DFT results

ScAl in Pm3̄m, antimony diffusing by the vacancy mechanism, on the Al sublattice, in a pair with one Al vacancy
functional: r2SCAN
q_Bader(Sb) at the transition state: -1.81 e
local magnetic moment on Sb in the transition state: 0 μ_B
defect relaxation volume in the saddle-point configuration: 16.3 Å^3
shortest Sb–Sc separation in the transition-state geometry: 2.92 Å
shortest Sb–Al separation in the transition-state geometry: 3.38 Å

Ni₂Si in Pnma, antimony diffusing by the vacancy mechanism, solute Sb substituted for Ni plus an Ni vacancy as the starting pair, whose minimum-energy configuration has Sb on the Si site, b < a < c
functional: r2SCAN
q_Bader(Sb) at the transition state: 0.14 e
local magnetic moment on Sb in the transition state: 0 μ_B
defect relaxation volume in the saddle-point configuration: 14.3 Å^3
shortest Sb–Ni separation in the transition-state geometry: 2.50 Å
shortest Sb–Si separation in the transition-state geometry: 2.59 Å

TaN in P-6m2, Sb migration by the vacancy mechanism, on Ta's site, paired with a vacancy of Ta
functional: r2SCAN
Bader charge of Sb in the lowest-energy configuration: 1.06 e
m_Sb, lowest-energy state: 0.01 μ_B
relaxation volume in the lowest-energy state: 1.2 Å^3
d_min(Sb-N) in the lowest-energy configuration: 2.20 Å

TiTaN₂ in I4₁/amd, interstitial antimony diffusion, alloy with an ordered atomic arrangement
functional: r2SCAN
q_Bader(Sb) at the transition state: -0.21 e
local magnetic moment on Sb in the transition state: 0 μ_B
defect relaxation volume in the saddle-point configuration: 36.2 Å^3
shortest Sb–N separation in the transition-state geometry: 2.26 Å
shortest Sb–Ti separation in the transition-state geometry: 2.33 Å
shortest Sb–Ta separation in the transition-state geometry: 2.59 Å